Calculated properties

[ωB97X-D3(BJ)] reactant complex (RC) of the oxidative addition Ru(CH2CHCHCH2)(CO)2(g) + H2O(g) → RuH(CH2CHCHCH2)(OH)(CO)2(g), spin multiplicity 1: O-H bond length (bond that breaks during the reaction) = 0.97 angstrom, O–H Mayer BO (bond cleaved in the reaction) = 0.96, d(Ru–O) for the bond formed by the reaction = 2.32 angstrom, Ru-O Mayer bond order (bond formed by the reaction) = 0.25, d(Ru–H) for the bond formed by the reaction = 2.70 angstrom, Ru-H Mayer bond order (bond formed by the reaction) = 0.00
[ωB97X-D3(BJ)] reactant complex (RC) of the oxidative addition CoCl2(g) + H2O(g) → CoH(OH)Cl2(g), quartet state: O-H bond length (bond that breaks during the reaction) = 0.97 angstrom, O–H Mayer BO (bond cleaved in the reaction) = 0.96, d(Co–O) for the bond formed by the reaction = 2.09 angstrom, Co-O Mayer bond order (bond formed by the reaction) = 0.30, d(Co–H) for the bond formed by the reaction = 2.63 angstrom, Co-H Mayer bond order (bond formed by the reaction) = 0.00